DFT results

Formula & Functional & ¹³C Fermi contact term at C1 [MHz] \\
\hline
NV in diamond (charge state −1, cap: Si, back: Si, strain: (0, 0, −1)%, ¹³C abundance: 1%, ²⁹Si abundance: 10%) & r²SCAN with core polarisation & 159 \\